DFT results

Q: What does optB88-vdW give for 3R-NbS2?
A: The volume per atom is 20 A^3/atom.

Task: estimate the PBEsol result for trigonal In2CS (space group #156).
Answer: lattice parameter a 3.790 Å and cell length c 6.619 Å

Task: estimate the SevenNet-0 (machine-learned potential) result for cubic PbZr3Ba4O12 (space group #229).
Answer: E_form -2.9 eV/atom

Q: What does PBE give for fluorine replacing oxygen (next to 5 La and 1 Si) in orthorhombic La3Si2N3O4 (space group #71) (dopant: F, 25%)?
A: The calculated widest gap in the density of states around EF is 0.733 eV and the calculated HOMO-LUMO gap is 0.000 eV.

Q: What does rev-vdW-DF2 give for the (110) surface of zinc-blende GaSb (space group F-43m) (17.6 Å film) (remark: doubtful: it includes the strain energy of another functional's geometry)?
A: The specific surface energy is 0.6 J/m².

Task: estimate the PBE result for a zinc substitutional in bcc In (substituted fraction x = 1/32).
Answer: lattice parameter a 3.796 Å, mean dopant-site bond length (CN = 8) 3.107 Å and change in average atomic volume -1.258 %

Q: What does PET-MAD-S 1.6 (machine-learned potential) give for monoclinic SiGe4C7 (space group #8)?
A: The volume per atom is 12 A^3/atom.

Task: estimate the PBE result for the (111) surface of delta′-Al3Li (space group #221) (6.9 Å thick film).
Answer: electron work function 4.0 eV

Task: estimate the r2SCAN result for triclinic AlGa2InO6 (space group #1).
Answer: calculated band gap Eg 2.2 eV

Q: What does PBE give for germanium replacing arsenic (site 1 of 2) in trigonal Ga2NAs (space group #156) (dopant: Ge, 12.5%)?
A: The lattice parameter a is 3.609 Å, the cell length c is 12.27 Å, the mean dopant-site bond length (CN = 4) is 2.413 Å and the change in average atomic volume is -0.434 %.

Q: What does PET-MAD-S 1.6 (machine-learned potential) give for rhombohedral Pt4KCsSe6 (space group #160)?
A: The E_form is -0.8 eV/atom.

Q: What does HSEsol give for the (100) surface of tetragonal SnTiSr2O6 (space group #87) (5.6 Å thick film)?
A: The electron affinity is 2.0 eV.